First-principles data

gaseous HfCp(OH)2, name: (cyclopentadienyl)dihydroxohafnium by G0W0@ωB97X-D3(BJ)//ωB97X-D3(BJ) (remark: not checked against measurements) → ionisation energy of occupied level 7, counted from the highest, degenerate levels grouped 13.2 eV, ionisation energy of occupied level 8, counted from the highest, degenerate levels grouped 13.4 eV, ionisation energy of occupied level 9, counted from the highest, degenerate levels grouped 13.8 eV, ionisation energy of occupied level 10, counted from the highest, degenerate levels grouped 16.2 eV, ionisation energy of occupied level 11, counted from the highest, degenerate levels grouped 16.6 eV, ionisation energy of occupied level 12, counted from the highest, degenerate levels grouped 17.6 eV
gaseous SiH3(SH), name: (sulfanyl)silane by G0W0@ωB97X-D3(BJ)//ωB97X-D3(BJ) (remark: not checked against measurements) → ionisation energy of occupied level 7, counted from the highest, degenerate levels grouped 23.1 eV
gaseous AlOF2, name: difluorooxoaluminium by G0W0@ωB97X-D3(BJ)//ωB97X-D3(BJ) (remark: not checked against measurements) → ionisation energy of occupied level 7, counted from the highest, degenerate levels grouped 16.2 eV, ionisation energy of occupied level 8, counted from the highest, degenerate levels grouped 16.4 eV, ionisation energy of occupied level 9, counted from the highest, degenerate levels grouped 17.1 eV, ionisation energy of occupied level 10, counted from the highest, degenerate levels grouped 18.0 eV, ionisation energy of occupied level 11, counted from the highest, degenerate levels grouped 29.4 eV, ionisation energy of occupied level 12, counted from the highest, degenerate levels grouped 31.5 eV
gaseous Ni(allyl)2, name: bis(allyl)nickel by G0W0@ωB97X-D3(BJ)//ωB97X-D3(BJ) (remark: not checked against measurements) → ionisation energy of occupied level 7, counted from the highest, degenerate levels grouped 10.7 eV, ionisation energy of occupied level 8, counted from the highest, degenerate levels grouped 12.1 eV, ionisation energy of occupied level 9, counted from the highest, degenerate levels grouped 13.2 eV, ionisation energy of occupied level 10, counted from the highest, degenerate levels grouped 13.4 eV, ionisation energy of occupied level 11, counted from the highest, degenerate levels grouped 14.6 eV, ionisation energy of occupied level 12, counted from the highest, degenerate levels grouped 16.1 eV
gaseous IrI3, name: iridium triiodide by G0W0@ωB97X-D3(BJ)//ωB97X-D3(BJ) (remark: not checked against measurements; a ground state's spin is unsure) → ionisation energy of occupied level 7, counted from the highest, degenerate levels grouped 12.1 eV, ionisation energy of occupied level 8, counted from the highest, degenerate levels grouped 12.6 eV, ionisation energy of occupied level 9, counted from the highest, degenerate levels grouped 21.2 eV, ionisation energy of occupied level 10, counted from the highest, degenerate levels grouped 21.6 eV
gaseous BMe2(NEt2), name: (diethylamino)dimethylborane by G0W0@ωB97X-D3(BJ)//ωB97X-D3(BJ) → ionisation energy of occupied level 7, counted from the highest, degenerate levels grouped 13.3 eV, ionisation energy of occupied level 8, counted from the highest, degenerate levels grouped 13.9 eV, ionisation energy of occupied level 9, counted from the highest, degenerate levels grouped 14.3 eV, ionisation energy of occupied level 10, counted from the highest, degenerate levels grouped 14.3 eV, ionisation energy of occupied level 11, counted from the highest, degenerate levels grouped 15.1 eV, ionisation energy of occupied level 12, counted from the highest, degenerate levels grouped 16.1 eV
gaseous Mo(O)MeCl, name: chloro(methyl)oxomolybdenum by G0W0@ωB97X-D3(BJ)//ωB97X-D3(BJ) (remark: not checked against measurements) → ionisation energy of occupied level 7, counted from the highest, degenerate levels grouped 12.3 eV, ionisation energy of occupied level 8, counted from the highest, degenerate levels grouped 12.9 eV, ionisation energy of occupied level 9, counted from the highest, degenerate levels grouped 13.7 eV, ionisation energy of occupied level 10, counted from the highest, degenerate levels grouped 14.3 eV, ionisation energy of occupied level 11, counted from the highest, degenerate levels grouped 14.3 eV, ionisation energy of occupied level 12, counted from the highest, degenerate levels grouped 14.6 eV
gaseous SbBr2, name: antimony dibromide by G0W0@ωB97X-D3(BJ)//ωB97X-D3(BJ) (remark: not checked against measurements) → ionisation energy of occupied level 7, counted from the highest, degenerate levels grouped 12.8 eV, ionisation energy of occupied level 8, counted from the highest, degenerate levels grouped 17.1 eV, ionisation energy of occupied level 9, counted from the highest, degenerate levels grouped 18.1 eV, ionisation energy of occupied level 10, counted from the highest, degenerate levels grouped 24.0 eV, ionisation energy of occupied level 11, counted from the highest, degenerate levels grouped 24.5 eV